Computed values

compound & symmetry & functional & volume [Å³/atom] \\
\hline
tetragonal Ta$_3$Sb$_4$ & I4/mmm & MACE-MPA-0 (machine-learned potential) & 21 \\